Calculated properties

Formula; Space group; Case; Functional; Remark; log₁₀ c_eq (dissolved Ar atoms per host atom, T = 100 °C); log₁₀ c_eq (dissolved Ar atoms per host atom, T = 400 °C); log₁₀ c_eq (dissolved Ar atoms per host atom, T = 800 °C)
orthorhombic TiSi2; Cmcm, #63; interstitial Ar, in a 1 bar argon atmosphere, barring compound formation; RPBE on rescaled r2SCAN geometries; "not checked against measurements; the lowest interstitial has a host atom off its site, which may take a high barrier to reach; the small cell strains the interstitial, raising its energy"; -151.7; -87.2; -57.2